Computed values

[r2SCAN+rVV10] CrVI6 (P-31m): mean atomic volume = 35.3 Å3/atom
[HSE06] Zr3Se2S4 (P3m1): theoretical Eg (direct) = 1.83 eV